AsGa2InSb2 in Cm, (010) slab, 8.6 Å film by HSE06 -> electron affinity 3.60 eV
Cs2FeH4 in I4/mmm by LDA -> maximum spin magnetic moment on a single atom 1.993 Bohr magnetons
Ge5Si8Sn in Imm2, As substituting for Ge (AsGe) (site 3 of 5), 1 in 10 by PET-MAD-S 1.6 (machine-learned potential) -> energy of substitution 0.40 eV
O5Sc2Sr2 in C2/m, (010) slab, 8.2 Å film by PBEsol -> VBM depth below vacuum 4.28 eV
Cs2SeTe3Ti2 in P1 by SevenNet-0 (machine-learned potential) -> formation energy per atom -1.05 eV atom⁻¹
La2O6SrZr in R3, neutral vacant La site (VLa) (site 1 of 2), 70-atom cell by RS-DDH -> calculated energy gap between occupied and unoccupied states 3.202 eV, net spin magnetic moment per cell 3 Bohr magnetons, maximum spin magnetic moment on a single atom 0.624 Bohr magnetons
Cl5CsPb2 in Immm, (100) slab, 10.8 Å film by HSEsol -> calculated lowest direct band-gap energy E_dir 4.268 eV
Cu2FeNi in P4mm by EAM (force field) -> second-order elastic constant C44 83.63 GPa, ν_VRH 0.334, v_L (polycrystal) 4.895 km/s, polycrystalline shear wave velocity 2.447 km/s, Debye temperature derived from elastic moduli 360.6 K
Hg3MgSe2Te2 in Pmm2, neutral vacant Te site (VTe) (next to 2 Hg and 2 Mg), 32-atom cell, from the pure elements by PBEsol -> defect formation enthalpy ΔH_f 1.89 eV
CdO in P6_3/mmc, (0001) slab, 4.7 Å film by WC (remark: doubtful: it includes the strain energy of another functional's geometry) -> surface formation energy 0.55 J m⁻²; vs experiment: CdO (Fm-3m): mean surface energy = 0.5 J/m² (rough surface enthalpy from heat of dissolution of powder, heat of solution calorimetry)
Ge2TaZr2 in P4/mbm by SevenNet-0 (machine-learned potential) -> volume per atom 18.6 A^3/atom
Pt6CuIn in P4/mmm by PBEsol (remark: doubtful: the average over energy may be far from the value at the Fermi level itself, and can even change the other way) -> DOS within ~0.4 eV of E_F 0.824 states/eV per atom
CrF6Mo in R-3, neutral vacant Mo site (VMo), 32-atom cell by HSE06 (remark: doubtful) -> calculated width of the largest electronic gap close to E_F 1.075 eV
PtGe2 in Pnnm, (110) surface, 12.7 Å film by PBEsol -> work function Φ 4.34 eV
MgSnSr in Pnma, (100) slab, 8.1 Å film by r2SCAN+rVV10 (remark: doubtful: the gap is so narrow that the bands may be crossed or inverted) -> calculated bandgap 0.04 eV
Ca3TeO6 in P21/c, P substituting for O (site 2 of 3), 1 in 24 by PBEsol -> net spin magnetic moment per cell 1 Bohr magnetons, maximum spin magnetic moment on a single atom 0.417 Bohr magnetons
orthorhombic LuFeO3 in Pnma, (100) surface, 5.5 Å film by HSE06 -> average distance from each atom to its closest neighbor 1.957 Å, film thickness measured between the outermost atomic centers 4.527 Å, minimum interatomic distance 1.880 Å
AuNiPt4 in P4/mmm, (101) slab, 10.7 Å film by r2SCAN+rVV10 -> work function Φ 5.16 eV
BaTiN2 in P4/nmm by PBEsol -> volume per atom 15.5 A^3/atom
Cd4HgSeTe4 in Cm, neutral vacant Cd site (VCd) (next to 1 Se and 3 Te), 30-atom cell by LDA -> calculated width of the largest electronic gap close to E_F 0.273 eV, calculated energy gap between occupied and unoccupied states 0.000 eV
CSb2Sc2Y2 in I4/mmm, (100) slab, 4.4 Å film by r2SCAN -> surface formation energy 1.15 J m⁻²
Ca3FeO6Rh in R-3c, neutral vacant O site (VO), 44-atom cell, from the pure elements by r2SCAN -> defect formation enthalpy ΔH_f 3.78 eV
N4TaW3 in Pmm2, Sb substituting for W (SbW) (site 2 of 3), 1 in 12 by r2SCAN+D3(BJ)+SOC (remark: doubtful: it includes the strain energy of another functional's geometry) -> energy of substitution 3.40 eV
C6FeN6Sn2 in P-3, two-dimensional (2D) nanosheet, 1 layer by r2SCAN+D3(BJ) -> electron affinity 1.52 eV
MgO10V4 in Amm2 by MS0 -> DOS within ~0.4 eV of E_F 0.175 states/eV per atom, spin polarization near E_F 74.19 %, maximum spin magnetic moment on a single atom 0.964 Bohr magnetons
Pt5Zn4Zr in P4/mmm by PBEsol -> formation energy per atom -0.65 eV atom⁻¹
Ba2Ag6In in P-3m1 by BLYP -> DOS within ~0.2 eV of E_F 0.441 states/eV per atom
La2FeAlO6 in R-3, neutral H interstitial, 40-atom cell by HSE06 (remark: not the ground state) -> calculated width of the largest electronic gap close to E_F 1.254 eV, calculated energy gap between occupied and unoccupied states 0.556 eV, net spin magnetic moment per cell 19 Bohr magnetons, maximum spin magnetic moment on a single atom 4.152 Bohr magnetons
Hg3SSe2 in Cc by Stillinger-Weber (force field) -> bulk modulus B_0 57 GPa
Mg3Zr4 in P63/m, (0001) surface, 5.0 Å film by r2SCAN+rVV10 -> surface formation energy 1.36 J m⁻²
NiSbO4 in I41md by CHGNet 0.3.0 (machine-learned potential) -> bulk modulus B_0 115 GPa
Cu5LaY4 in P4/mmm, Zr substituting for Y (ZrY) (site 2 of 2), 1 in 16 by r2SCAN+SOC -> DOS within ~0.4 eV of E_F 0.691 states/eV per atom